{"compound": "SnIrSe3", "space_group": "P21/m", "method": "r2SCAN+rVV10", "E_f [eV atom⁻¹]": -0.37}
{"compound": "Cs2PtNpO6", "space_group": "I4/mmm, tetragonal", "method": "DFT (r2SCAN)", "E_f [eV atom⁻¹]": -2.00}